Compound  Space group  Case  Method  Remark  Result
Ag<sub>3</sub>Sn<sub>2</sub>  C2/m, no. 12  -  GGA-PBEsol  -  density of states N(E) averaged over approximately E<sub>F</sub> ± 0.2 eV 0.329 states/eV per atom
Fe<sub>5</sub>Al<sub>3</sub>  Cmmm, no. 65  +0.75% strain applied along the [001] axis  HISS  doubtful: the cells may be in different spin or electronic states, so their differences needn't come from the stated change  density of states N(E) averaged over approximately E<sub>F</sub> ± 0.2 eV 0.223 states/eV per atom; spin polarization near the Fermi level 13.53 %; largest single-site spin moment (m<sub>max</sub>) 2.873 μB
ScHfTi5Nb  Amm2  -  r²SCAN  -  density of states N(E) averaged over approximately E<sub>F</sub> ± 0.2 eV 0.987 states/eV per atom
PuNi5  P6/mmm  -  GGA-PBEsol  doubtful  density of states N(E) averaged over approximately E<sub>F</sub> ± 0.2 eV 2.207 states/eV per atom; spin polarization near the Fermi level 81.27 %